Calculated properties

Compound	System	Functional	Remark	Result
the reaction Ru(cymene)(tmm)* → Ru(cyclo[C(C(CH3)2)CHCHC(CH3)CHCH])(tmm)* + H* on Ru(0001) precovered with 7.5 O per nm²	1.59 nm² cell, cymene: p-cymene, tmm: trimethylenemethane	harmonic transition-state theory on optB88-vdW//rev-vdW-DF2	the same calculation in rev-vdW-DF2 missed its lab check on clean surfaces' barriers; the barrier may be too high, as the path starts above the reactants' lowest state; may be too fast, as any rise to the separated fragments isn't counted	log10 of the forward rate constant in s⁻¹ (200 °C) -1.0; log10 of the forward rate constant in s⁻¹ (300 °C) 1.4; log10 of the forward rate constant in s⁻¹ (400 °C) 3.1
CH₂CCH* → CHCCH* + H* on Rh(100)	-	harmonic transition-state theory on RPBE//rev-vdW-DF2	-	log10 of the forward rate constant in s⁻¹ (200 °C) 4.9; log10 of the forward rate constant in s⁻¹ (300 °C) 6.4; log10 of the forward rate constant in s⁻¹ (400 °C) 7.4; log10 of the backward rate constant in s⁻¹ (300 °C, per site at unit coverages) 7.5
the reaction N2H4* + F* → NH2NH* + HF* on Ir(211) precovered with 12.8 F per nm²	1.09 nm² cell	harmonic transition-state theory on optB88-vdW//rev-vdW-DF2	the same calculation in rev-vdW-DF2 missed its lab check on clean surfaces' barriers; the layer rearranges into a higher form than its reference, and a lower one may exist	log10 of the forward rate constant in s⁻¹ (200 °C, per site at unit coverages) 1.6; log10 of the forward rate constant in s⁻¹ (300 °C, per site at unit coverages) 3.7; log10 of the forward rate constant in s⁻¹ (400 °C, per site at unit coverages) 5.2
cleavage of hydrogen from surface-bound CH₃CH(CH₂)NC(CH₃)NC(CH₃)CH₃, with CH₃C(CH₃)NC(CH₃)NCH(CH₂)CH₂ and H both staying adsorbed, on NiAl(100) terminated by aluminum	-	harmonic transition-state theory on RPBE//rev-vdW-DF2	-	log10 of the forward rate constant in s⁻¹ (200 °C) 0.1; log10 of the forward rate constant in s⁻¹ (300 °C) 2.3; log10 of the forward rate constant in s⁻¹ (400 °C) 3.8; log10 of the backward rate constant in s⁻¹ (300 °C, per site at unit coverages) -2.1
cyclo[CH(SiH₃)CHCHCHCH](ads) → cyclo[CH(SiH₂)CHCHCHCH](ads) + H(ads) over Si-terminated Mo₅Si₃ (110)	-	harmonic transition-state theory on optB88-vdW//rev-vdW-DF2	the same calculation in rev-vdW-DF2 missed its lab check on barriers; it probably has a faster way to split; no saddle was found on the path	log10 of the forward rate constant in s⁻¹ (200 °C) 11.6; log10 of the forward rate constant in s⁻¹ (300 °C) 12.0; log10 of the forward rate constant in s⁻¹ (400 °C) 12.2; log10 of the backward rate constant in s⁻¹ (300 °C, per site at unit coverages) 4.2; log10 of the reaction probability per collision from the gas (300 °C) 0.0
reaction Ti(N(CH3)2)3(Cp)* → Ti(N(CH3)2)3* + (Cp)* on Si-terminated C54-TiSi2(111) precovered with 3.3 N(CH3)2 per nm²	simulation cell of 1.82 nm² in the surface plane	harmonic transition-state theory on r2SCAN+rVV10//rev-vdW-DF2	the same calculation in rev-vdW-DF2 missed its lab check on clean surfaces' barriers; may be too fast, as any rise to the separated fragments isn't counted	log10 of the forward rate constant in s⁻¹ (200 °C) -14.2; log10 of the forward rate constant in s⁻¹ (300 °C) -9.7; log10 of the forward rate constant in s⁻¹ (400 °C) -6.5; log10 of the reaction probability per collision from the gas (300 °C, if the layer doesn't block it) -22.0
MoO₂* dissociation to MoO* + O* over Si-precovered, Si-terminated Mo₃Si(110) (14.8 adatoms/nm²)	simulation cell of 1.35 nm² in the surface plane	harmonic transition-state theory on optB88-vdW//rev-vdW-DF2	the same calculation in rev-vdW-DF2 missed its lab check on clean surfaces' barriers; the surface itself rearranges; a ligand has nearly left the adsorbed molecule; the layer has a lower arrangement that the search missed; the saddle has no imaginary mode on a rigid slab; a lower path, on which other bonds change too, may exist; the barrier may be too low, as DFT didn't follow the whole path	log10 of the forward rate constant in s⁻¹ (200 °C) 8.9; log10 of the forward rate constant in s⁻¹ (300 °C) 9.6; log10 of the forward rate constant in s⁻¹ (400 °C) 10.1
surface step Cu(CH₃CH(CH₃)NC(CH₃)NC(CH₃)CH₃)_ads → Cu_ads + CH₃CH(CH₃)NC(CH₃)NC(CH₃)CH₃_ads on Al/Cu-terminated θ-CuAl₂(101)	-	harmonic transition-state theory on RPBE//rev-vdW-DF2	-	log10 of the forward rate constant in s⁻¹ (200 °C) 9.5; log10 of the forward rate constant in s⁻¹ (300 °C) 10.0; log10 of the forward rate constant in s⁻¹ (400 °C) 10.4; log10 of the backward rate constant in s⁻¹ (300 °C, per site at unit coverages) 9.0
MoO₂I* → MoOI* + O* on Mo(110) with 6.2 × 10¹⁴ O atoms/cm² present beforehand	simulation cell of 1.12 nm² in the surface plane	harmonic transition-state theory on RPBE//rev-vdW-DF2	the layer rearranges into a higher form than its reference, and a lower one may exist	log10 of the forward rate constant in s⁻¹ (200 °C) 10.0; log10 of the forward rate constant in s⁻¹ (300 °C) 10.5; log10 of the forward rate constant in s⁻¹ (400 °C) 10.9
reaction Al(C2H5)(EtCp)* → Al(C2H5)* + (EtCp)* on Al/Ru-terminated RuAl(110)	-	harmonic transition-state theory on optB88-vdW//rev-vdW-DF2	the same calculation in rev-vdW-DF2 missed its lab check on barriers; an adsorbate's ring lies on the surface, and has nearly left its metal	log10 of the forward rate constant in s⁻¹ (200 °C) 10.6; log10 of the forward rate constant in s⁻¹ (300 °C) 11.1; log10 of the forward rate constant in s⁻¹ (400 °C) 11.5
*CH₂CH₂NH₂ → *CHCH₂NH₂ + *H on the Co/Si-terminated CoSi₂(110) facet	-	harmonic transition-state theory on rev-vdW-DF2	this method missed its lab check on barriers	log10 of the forward rate constant in s⁻¹ (200 °C) 5.2; log10 of the forward rate constant in s⁻¹ (300 °C) 6.6; log10 of the forward rate constant in s⁻¹ (400 °C) 7.6; log10 of the backward rate constant in s⁻¹ (300 °C, per site at unit coverages) 7.3
the reaction Si3H8* → SiH3SiHSiH3* + H* on Si-terminated tetragonal MoSi2(112) precovered with 6.5 Br per nm²	1.24 nm² cell	harmonic transition-state theory on rev-vdW-DF2	this method missed its lab check on clean surfaces' barriers; the surface itself rearranges; the layer has a lower arrangement that the search missed; the layer rearranges into a higher form than its reference, and a lower one may exist	log10 of the forward rate constant in s⁻¹ (200 °C) -1.3; log10 of the forward rate constant in s⁻¹ (300 °C) 0.9; log10 of the forward rate constant in s⁻¹ (400 °C) 2.5
reaction Ti(cyclo[CCHCHCHCH])(CH3)2(Cp)* → Ti(CH3)2(Cp)* + cyclo[CCHCHCHCH]* on Si-terminated TiSi(210) (axes b < c < a)	-	harmonic transition-state theory on RPBE//rev-vdW-DF2	an adsorbate's ring lies on the surface, and has nearly left its metal	log10 of the forward rate constant in s⁻¹ (200 °C) 0.2; log10 of the forward rate constant in s⁻¹ (300 °C) 2.3; log10 of the forward rate constant in s⁻¹ (400 °C) 3.8
Si₂H₆* → SiH₃SiH₂* + H* on the Si-terminated MnP-type RhSi(011) surface (b < a < c setting) with 12.6 Si nm⁻² preadsorbed	simulation cell of 1.58 nm² in the surface plane	harmonic transition-state theory on r2SCAN+rVV10//rev-vdW-DF2	the same calculation in rev-vdW-DF2 missed its lab check on clean surfaces' barriers; the search may have missed a lower arrangement of the layer	log10 of the forward rate constant in s⁻¹ (200 °C) 9.2; log10 of the forward rate constant in s⁻¹ (300 °C) 9.6; log10 of the forward rate constant in s⁻¹ (400 °C) 9.9; log10 of the backward rate constant in s⁻¹ (300 °C, per site at unit coverages) 1.7; log10 of the reaction probability per collision from the gas (300 °C) -2.0